We ran DFT-r2SCAN on tetragonal BiCu3Pd4 (space group No. 123) and found that its ħω_p (intraband, unscreened) is 4.53 eV, its smallest eigenvalue of the unscreened plasma frequency tensor is 4.15 eV, its quasi-static Q_LSPR (−ε1/ε2) at 633 nm is 0.41, its percentage of solar radiation absorbed by an opaque slab is 35 %, its daylight transmittance of a 10 nm film is 25 % and its spectral extent of optical hyperbolicity is 0.00 eV.